DFT results

rev-vdW-DF2 predicts that the band of the Hf-C stretch of CH3 bonded to Hf (mixed with the torsion of OH bonded to Si; one mode per cell) at the reacting site after the step O-H* + HfCp2Me2 → O-Hf(C5H5)2Me* + CH4 on α-cristobalite SiO2(101) with 4.9 single silanols per nm² (1.6 nm² cell) (remark: not checked against measurements; the product may have lower forms) has an infrared intensity (per cell, field normal to the surface) of 0.4 km/mol.